DFT results

1. the reaction SiH3* → SiH2* + H* on Mo(110): rev-vdW-DF2 (remark: this method missed its lab check) activation barrier from the adsorbed reactant 0.10 eV
2. hafnium-doped R3m InGaZnO$_4$ with a dopant concentration of 3.1×10²¹ cm⁻³ (25% of the indium sites), crystalline, Ga and Zn in distinct layers, ordered neutral dopants, lattice constants fixed at pristine r2SCAN values, SOC neglected: HSE06 on r²SCAN geometries (remark: not checked against measurements) Fermi level above the conduction band edge 1.962 eV
3. one Fe atom on defect-free freestanding single-layer 1T-HfS$_2$: rev-vdW-DF2 on r²SCAN+rVV10 geometries (remark: the same calculation in r2SCAN+rVV10 missed its lab check) binding energy (at its deepest site, against the free atom, positive if bound) 3.91 eV
4. γ-Ni$_3$Mo, averaged over crystal orientations, single-crystalline, specularity p = 0, a axis shorter than b: PBEsol + a Boltzmann size-effect model (remark: not checked against measurements; its bulk resistivity comes from a calculation that missed its lab check) thin-film resistivity at 295 K (5 nm thick) 58.2 μΩ cm, thin-film resistivity at 295 K (10 nm thick) 47.0 μΩ cm, thin-film resistivity at 295 K (20 nm thick) 41.5 μΩ cm, thin-film resistivity at 295 K (50 nm thick) 38.4 μΩ cm
5. BaAg2 (P6/mmm), r2SCAN structure: HSE06 + Boltzmann transport with a constant mean free path (remark: the same calculation in r2SCAN missed its lab check) ordinary weak-field Hall coefficient at 295 K (negative if electron-like) (field along a) -7.63 ×10⁻¹⁰ m³/C, ordinary weak-field Hall coefficient at 295 K (negative if electron-like) (field along c) -6.74 ×10⁻¹⁰ m³/C, ordinary weak-field Hall coefficient at 295 K (negative if electron-like) (averaged over directions) -7.33 ×10⁻¹⁰ m³/C
6. wurtzite AlN with Sc on 33.3% of the cation sites, with the dopants filling adjacent basal planes in turn, stress-free, Al32Sc16N48 cell, single domain: PBEsol piezoelectric constant e33 1.73 C/m², piezoelectric constant e31 -0.56 C/m², piezoelectric constant e15 -0.38 C/m², piezoelectric constant e31,f of a clamped film -1.44 C/m²
7. am-HfO$_2$ with a surface OH concentration of 6.7 per nm², C atom (bonded to H and 2 N; C-N 1.33 to 1.35 Å) of intact adsorbed 1,2,4-triazole, adsorbed at an areal density of 0.84/nm²: HSE06 ΔSCF on r²SCAN+rVV10 geometries (remark: not checked against measurements; one small patch, and a learned potential made the glass; less sure, as electrons probably drifted into a level that the hole pulls down) core-level C 1s binding-energy shift (relative to C bonded to H and 2 N in gaseous triazole, 1.32 and 1.36 Å from its heavy neighbours) -0.79 eV
8. amorphous InGaZnO4, O atom (bonded to 1 In, 2 Ga and 1 Zn; 3.25 Å from the defect) at an O vacancy holding one H (charge +1; as H on metal; the missing O was bonded to 2 In and 1 Zn; nearest metals In at 2.1 Å, In at 2.1 Å, Zn at 2.3 Å, Ga at 2.9 Å and Zn at 3.1 Å): r2SCAN (remark: such values missed their lab check; a learned potential made the glass; the structure isn't a minimum in HSE06) quadrupole coupling C_Q of ¹⁷O -2.57 MHz, field-gradient asymmetry η 0.41
9. dimerized Si(100) (2×1) carrying 6.8 F atoms/nm² on former H sites of an adlayer of one H per dimer atom, recoil ejection of F from the surface, momentum imparted along the outward normal to the topmost atom, F, held to the surface by 1 F-Si bond, 1.18 nm² surface cell at 0 K: r²SCAN molecular dynamics (remark: this method missed its lab check on differences between elements' cohesive energies) threshold recoil energy 6.78 eV, ratio of the threshold recoil energy to the frozen-atom removal energy 1.19
10. amorphous oxide of In and Ga in the atomic ratio 1:2, Ga atom (neighbours O at 1.84, 1.85 and 1.87 Å; nearest metal Ga at 2.75 Å; 1.77 Å from the defect) with the most spin in its sphere at an O vacancy (charge +1; the missing O was bonded to 2 In and 2 Ga; nearest metals Ga at 1.8 Å, In at 2.1 Å, In at 2.2 Å, Ga at 2.5 Å and Ga at 3.8 Å): r2SCAN (remark: a learned potential made the glass; this form is never the stable one in HSE06) net s spin on the atom (in its PAW sphere) 0.078 electrons, net p spin on the atom (in its PAW sphere) 0.093 electrons, net d spin on the atom (in its PAW sphere) 0.013 electrons
11. clean Co(0001), reaction MoCl5 → MoCl4* + Cl* at a full inhibitor layer of acetic acid (bound by AcOH → C2H3O2* + ½ H2; 6.8 per nm²), 1.47 nm² supercell: rev-vdW-DF2//r²SCAN+rVV10 (remark: not checked against measurements; from a constrained structure, not a true saddle; the adsorbed precursor is ionized, so this holds only at about one per cell; the inhibitors move aside, over an unknown barrier) activation barrier (from the adsorbed state) 1.84 eV
12. appearance of Re⁺ from gas-phase ReF under electron impact (co-products: F + 2 e⁻): r²SCAN-D4//ωB97X-D3(BJ) (remark: not checked against measurements; includes a large, rough spin-orbit shift; a ground state's spin is unsure) thermochemical threshold energy at 0 K 12.09 eV